Computed values

clean Ru(0001), reaction Ru(tmm)(CO)3 → Ru(tmm)(CO)2* + CO* (Ru(tmm)(CO)3 = tricarbonyl(trimethylenemethane)ruthenium) at a full inhibitor layer of dichlorodimethylsilane (bound by SiMe2Cl2 → SiC2H5Cl2* + ½ H2; 2.5 per nm²), less one molecule per cell,, supercell area 1.57 nm², p_gas = 10 Pa; transition-state theory on r2SCAN+rVV10 (remark: not checked against measurements; the inhibitors move aside, over an unknown barrier; with estimated vibrations); log10 of the net rate per site in s⁻¹, ignoring competing reactions (150 °C): 4.2; log10 of the net rate per site in s⁻¹, ignoring competing reactions (250 °C): 4.2; log10 of the net rate per site in s⁻¹, ignoring competing reactions (350 °C): 4.1
bare Rh(111), HfCl4 adsorbed on a full inhibitor layer of (dimethylamino)trimethylsilane (bound by SiMe3(NMe2) → SiC5H14N* + ½ H2; 2.0 per nm²), 0.99 nm² cell, gas at 10 Pa; transition-state theory on rev-vdW-DF2//r2SCAN+rVV10 (remark: not checked against measurements; it binds more strongly between the inhibitors; its electronic state is in doubt; r2SCAN+rVV10's magnetism here may be an artefact; with estimated vibrations); log10 of the equilibrium fractional coverage by the intact molecule, ignoring reactions (250 °C): -7.5
OH-covered m-HfO₂(-111) (terminal hydroxyls: 2.3 nm⁻², bridging hydroxyls: 2.3 nm⁻²), HfCl4 adsorbed on a full inhibitor layer of butanethiol (bound by BuSH + OH* → C4H9S* + H2O; 3.8 per nm²), less one molecule per cell,, cell footprint 1.31 nm²; transition-state theory on r2SCAN+rVV10 (remark: not checked against measurements; with estimated vibrations); Arrhenius activation energy of molecular desorption (250 °C): 1.96 eV; log10 of the prefactor of molecular desorption in s⁻¹ (250 °C): 18.4; log10 of the rate constant of molecular desorption in s⁻¹ (150 °C): -5.0; log10 of the rate constant of molecular desorption in s⁻¹ (250 °C): -0.5; log10 of the rate constant of molecular desorption in s⁻¹ (350 °C): 2.6
pristine C54-TiSi₂(001), reaction Hf(MeCp)2Me(OMe) → Hf(MeCp)2(OMe)* + Me* (Hf(MeCp)2Me(OMe) = methoxo(methyl)bis(methylcyclopentadienyl)hafnium), cell footprint 1.57 nm²; r2SCAN+rVV10 (remark: this method missed its lab check on barriers; the saddle may be that of another motion; the slab has a lower form); transition-state energy (relative to the separated reactants): -1.48 eV
wurtzite CoO(0001) with 5.7 bridging OH per nm² (a model of cobalt's native oxide), reaction O-H* + HfCl4 → O-HfCl3* + HCl at a full inhibitor layer of (dimethylamino)trimethylsilane (bound by SiMe3(NMe2) + H* → SiC3H9* + C2H7N; 2.8 per nm²), less one molecule per cell,, 1.40 nm² cell; optB88-vdW//r2SCAN+rVV10 (remark: not checked against measurements; from a constrained structure, not a true saddle; the products lie above the transition state; this method nearly closes the oxide's gap); transition-state energy (relative to the separated reactants): -2.35 eV; shift of the transition-state energy by the inhibitor (inhibited less uninhibited surface, each at its best site): -0.08 eV
clean Cu(110), reaction [C4H9S]* + HfCl4 → Cl* + [C4H9S]HfCl3 at a full inhibitor layer of butanethiol (bound by BuSH → C4H9S* + ½ H2; 5.6 per nm²), supercell area 1.08 nm², p_gas = 10 Pa; transition-state theory on r2SCAN+rVV10 (remark: not checked against measurements; from a constrained structure, not a true saddle; the top may be a constrained point on the way into the layer; with estimated vibrations); log10 of the net rate per site in s⁻¹, ignoring competing reactions (150 °C): -15.1; log10 of the net rate per site in s⁻¹, ignoring competing reactions (250 °C): -12.3; log10 of the net rate per site in s⁻¹, ignoring competing reactions (350 °C): -10.4
bare Ru(0001) versus α-cristobalite SiO2(101) with 4.9 NH2 per nm², initial uptake of bis(cyclopentadienyl)ruthenium with no inhibitor, precursor at 10 Pa; transition-state theory on optB88-vdW//r2SCAN+rVV10 (no better than guessing on published processes) (remark: r2SCAN+rVV10 missed its lab check on sticking probabilities; first steps on ideal surfaces, not a film's selectivity; the slab has a lower form; this approach missed its lab check on selectivity; uptake on Ru(0001) may be too high; uptake on aminated cristobalite may be too high); log10 of the uptake rate on Ru(0001) over that on aminated cristobalite (150 °C): 22.7; log10 of the uptake rate on Ru(0001) over that on aminated cristobalite (250 °C): 18.5; log10 of the uptake rate on Ru(0001) over that on aminated cristobalite (350 °C): 16.0
a-SiO₂ (4.1 OH/nm²), reaction O-H* + NiCp2 → O-Ni(C5H5)* + CpH (NiCp2 = bis(cyclopentadienyl)nickel), cell footprint 1.45 nm²; optB88-vdW//r2SCAN+rVV10 (remark: not checked against measurements; its electronic state is in doubt; one patch of a glass that a learned potential made; the reference surface relaxed to a lower form; the slab has a lower form); reaction energy (from the separated reactants to the adsorbed products): -0.67 eV; desorption energy of the gaseous product: 0.88 eV
W(110), with half a layer of O in threefold hollows (2×1) versus amorphous Si3N4 with 4.3 NH2 and 4.3 NH per nm², initial uptake of MoF6 with no inhibitor, precursor pressure at the surface 10 Pa; transition-state theory on r2SCAN+rVV10 (no better than guessing on published processes) (remark: this method missed its lab check on sticking probabilities; first steps on ideal surfaces, not a film's selectivity; one patch of a glass that a learned potential made; the slab has a lower form; this approach missed its lab check on selectivity); log10 of the uptake rate on O-covered W over that on Si3N4 (250 °C): 0.2
F-terminated amorphous Al₂O₃ (7.2 F nm⁻²), reaction Hf(OtBu)4 → Hf(OtBu)3* + OtBu* (Hf(OtBu)4 = tetrakis(tert-butoxo)hafnium), cell footprint 2.22 nm²; HSE06-D3(BJ)//r2SCAN+rVV10 (remark: r2SCAN+rVV10 missed its lab check on barriers; a higher saddle may lie on the way; an unconfirmed saddle; one patch of a glass that a learned potential made; the slab has a lower form); transition-state energy (relative to the separated reactants): -2.50 eV
disordered RuO₂/Ru(0001) with 3.8 OH nm⁻², a stand-in for ruthenium's native oxide, reaction HfCp(OMe)3 → Hf(C5H5)(OMe)2* + OMe* (HfCp(OMe)3 = (cyclopentadienyl)trimethoxohafnium), cell footprint 1.57 nm²; optB88-vdW//r2SCAN+rVV10 (remark: r2SCAN+rVV10 missed its lab check on barriers; includes a change of the surface's moments; includes a rearrangement of the surface; its electronic state is in doubt; one patch of a glass that a learned potential made; the saddle may be that of another motion); activation barrier (from the adsorbed state): 1.56 eV
bare Mo(110), reaction InCp → C5H4In* + H* (by C-H scission; InCp = (cyclopentadienyl)indium) at a full inhibitor layer of butanethiol (bound by BuSH → C4H9S* + ½ H2; 5.9 per nm²), 1.54 nm² cell; r2SCAN+rVV10 (remark: the inhibitors move aside, over an unknown barrier); reacting C-H distance at the transition state: 1.41 Å; reacting H-Mo distance at the transition state: 1.97 Å; reacting C-Mo distance at the transition state: 2.18 Å
Si(100)-(2×1), with one NH2 and one H on each dimer, and every NH2 on the same side of the row, reaction N-H* + RuCp2 → N-Ru(C5H5)* + CpH (RuCp2 = bis(cyclopentadienyl)ruthenium), 1.18 nm² cell; rev-vdW-DF2//r2SCAN+rVV10 (remark: r2SCAN+rVV10 missed its lab check on barriers; a higher saddle may lie on the way); activation barrier (from the adsorbed state): 2.19 eV; transition-state energy (relative to the separated reactants): 1.57 eV
AlN(0001), with NH2 on three in four of the top Al atoms and NH3 on the rest, carrying the product of Mo(PhEt)2 → Mo(PhEt)* + PhEt, reaction Mo(PhEt)* + H2 → MoH(PhEt·H)*, supercell area 1.00 nm², p_gas = 10 Pa; transition-state theory on optB88-vdW//r2SCAN+rVV10 (remark: not checked against measurements; a higher saddle may lie on the way; a lower path may exist; its electronic state is in doubt; the adsorbed and transition states count from slightly different forms of the surface; the path runs on past a lower product; the polar slab has an unscreened field; the precursor's own reaction is doubtful; the product can fall back, so it assumes a further step that takes 1 s; the reference surface relaxed to a lower form; with estimated vibrations); log10 of the net rate per site in s⁻¹, ignoring competing reactions (150 °C): -18.5; log10 of the net rate per site in s⁻¹, ignoring competing reactions (250 °C): -16.9; log10 of the net rate per site in s⁻¹, ignoring competing reactions (350 °C): -15.8; log10 of the net rate per site in s⁻¹, ignoring competing reactions (450 °C): -15.0
Si0.5Ge0.5(100)-(2×1), with one H on each dimer atom, reaction Ge-H* + Hf(NEtMe)4 → Ge-Hf(NEtMe)3* + HNEtMe (Hf(NEtMe)4 = tetrakis(ethylmethylamido)hafnium), 1.22 nm² cell; ωB97M-V//r2SCAN+rVV10 (remark: r2SCAN+rVV10 missed its lab check on barriers; crowded by its periodic images; one random arrangement of the alloy); activation barrier (from the adsorbed state): 0.57 eV; transition-state energy (relative to the separated reactants): -0.44 eV
Ge(100)-(2×1), with one H on each dimer atom, reaction Ge-H* + Si2H6 → Ge-SiH2(SiH3)* + H2, 1.28 nm² cell; r2SCAN+rVV10 (remark: other bonds change too); length of the new Si-Ge bond in the product: 2.38 Å
native oxide of molybdenum, modeled as amorphous MoO₃ with 4.1 OH per nm², reaction Mo(MeCp)(CO)2(NO) → Mo(CO)2(NO)* + MeCp* (Mo(MeCp)(CO)2(NO) = dicarbonyl(methylcyclopentadienyl)(nitrosyl)molybdenum), supercell area 1.46 nm², p_gas = 10 Pa; transition-state theory on r2SCAN+rVV10 (remark: this method missed its lab check on sticking probabilities; a lower path may exist; a structure isn't fully relaxed; one patch of a glass that a learned potential made; other bonds change too; the saddle may be that of another motion; with estimated vibrations); log10 of the net rate per site in s⁻¹, ignoring competing reactions (150 °C): -17.2; log10 of the net rate per site in s⁻¹, ignoring competing reactions (250 °C): -14.4; log10 of the net rate per site in s⁻¹, ignoring competing reactions (350 °C): -12.5; log10 of the net rate per site in s⁻¹, ignoring competing reactions (450 °C): -11.2
bare TiN(100), reaction [C4H9S]* + TiBr4 → Br* + [C4H9S]TiBr3 at a full inhibitor layer of butanethiol (bound by BuSH → C4H9S* + ½ H2; 5.6 per nm²), 1.78 nm² cell, gas at 10 Pa; transition-state theory on rev-vdW-DF2//r2SCAN+rVV10 (remark: not checked against measurements; a higher saddle may lie on the way; from a constrained structure, not a true saddle; other bonds change too; the reference layer relaxed to a lower form; the top may be a constrained point on the way into the layer; with estimated vibrations); log10 of the net rate per site in s⁻¹, ignoring competing reactions (250 °C): -29.5; log10 of the net rate per site in s⁻¹, ignoring competing reactions (400 °C): -23.2; log10 of the net rate per site in s⁻¹, ignoring competing reactions (550 °C): -19.1
bare W(110), HfCl4 adsorbed on a full inhibitor layer of acetone (bound by acetone → C3H5O* + ½ H2; 4.7 per nm²), less one molecule per cell,, 1.48 nm² cell; transition-state theory on rev-vdW-DF2//r2SCAN+rVV10 (remark: not checked against measurements; with estimated vibrations); Arrhenius activation energy of molecular desorption (250 °C): 0.47 eV; log10 of the rate constant of molecular desorption in s⁻¹ (150 °C): 10.8; log10 of the rate constant of molecular desorption in s⁻¹ (250 °C): 11.9; log10 of the rate constant of molecular desorption in s⁻¹ (350 °C): 12.7
bare CoSi₂(111) with the surface stacking sequence Si/Co/Si, MoO2Cl2 adsorbed on a full inhibitor layer of (dimethylamino)trimethylsilane (bound by SiMe3(NMe2) → SiC5H14N* + H*; 2.7 per nm²), less one molecule per cell,, supercell area 1.10 nm², p_gas = 10 Pa; transition-state theory on rev-vdW-DF2//r2SCAN+rVV10 (remark: not checked against measurements; with estimated vibrations); log10 of the equilibrium fractional coverage by the intact molecule, ignoring reactions (400 °C): 0.0
amorphous WO3 with 4.1 OH per nm² (a model of tungsten's native oxide), carrying the product of O-H* + Ru(EtCp)(NC4H4) → O-Ru(EtCp)* + pyrrole, reaction Ru(EtCp)* + H2 → RuH(EtCp)* + H* (with that H on an atom that held the fragment), cell footprint 1.46 nm²; rev-vdW-DF2//r2SCAN+rVV10 (remark: not checked against measurements; includes a rearrangement of the surface; one patch of a glass that a learned potential made; the reference surface relaxed to a lower form); activation barrier (from the adsorbed state): 1.29 eV
a-Ta₂O₅ (4.7 OH nm⁻²) bearing Mo(cht)(CO)₂* from Mo(cht)(CO)₃ → Mo(cht)(CO)₂* + CO, reaction Mo(cht)(CO)2* + H2 → Mo(cht)(CO)2(H2) (which leaves the surface), cell footprint 1.27 nm²; r2SCAN+rVV10 (remark: one patch of a glass that a learned potential made; the slab has a lower form); Bader charge of the reacting O atom at the transition state: -1.24 e; Bader charge of the reacting Mo atom at the transition state: 1.42 e
clean Co(0001), reaction CoCp2 → C10H9Co* + H* (by C-H scission; CoCp2 = bis(cyclopentadienyl)cobalt) at a full inhibitor layer of acetic acid (bound by AcOH → C2H3O2* + ½ H2; 6.8 per nm²), supercell area 1.47 nm², p_gas = 10 Pa; transition-state theory on optB88-vdW//r2SCAN+rVV10 (remark: not checked against measurements; an unconfirmed saddle; assumes that the H is carried off; its electronic state is in doubt; the inhibitors move aside, over an unknown barrier; with estimated vibrations); log10 of the net rate per site in s⁻¹, ignoring competing reactions (150 °C): -27.2; log10 of the net rate per site in s⁻¹, ignoring competing reactions (250 °C): -22.3; log10 of the net rate per site in s⁻¹, ignoring competing reactions (350 °C): -18.9
amorphous Si₃N₄ surface with 4.3 NH₂ nm⁻² and 4.3 NH nm⁻², reaction N-H* + Ru(acac)2(CO)2 → N-Ru(acac)(CO)2* + Hacac (Ru(acac)2(CO)2 = bis(acetylacetonato)dicarbonylruthenium), supercell area 2.33 nm², p_gas = 10 Pa; transition-state theory on rev-vdW-DF2//r2SCAN+rVV10 (remark: this method missed its lab check on sticking probabilities; its edge-sharing tetrahedra may be unusually reactive; one patch of a glass that a learned potential made; the saddle may be that of another motion; the slab has a lower form); log10 of the net rate per site in s⁻¹, ignoring competing reactions (150 °C): -9.8; log10 of the net rate per site in s⁻¹, ignoring competing reactions (250 °C): -8.4; log10 of the net rate per site in s⁻¹, ignoring competing reactions (350 °C): -7.6; log10 of the net rate per site in s⁻¹, ignoring competing reactions (450 °C): -6.9